First-principles data

Task: estimate the r2SCAN-D4//ωB97X-D3(BJ) result for the gas-phase ion-pair formation e⁻ + ZrMeCl → ZrMe⁺ + Cl⁻ + e⁻ (remark: not checked against measurements; a ground state's spin is unsure).
Answer: thermodynamic threshold energy at 0 K 7.90 eV

Task: estimate the B2GP-PLYP-D3(BJ)//ωB97X-D3(BJ) result for the dissociation of an isolated PbH2 molecule into PbH and H⁻ upon capture of a free electron (remark: not checked against measurements).
Answer: thermodynamic threshold energy at 0 K 1.56 eV